Calculated properties

DFT-LDA run on L12 Pt3Sn (Pm-3m), Ni substituting for Sn, 1 in 8 (remark: doubtful: it includes the strain energy of another functional's geometry) finished: substitution energy = 2.10 eV
PET-MAD-S 1.6 (machine-learned potential) run on trigonal BiHgCsF6 (No. 149) finished: incompressibility = 22 GPa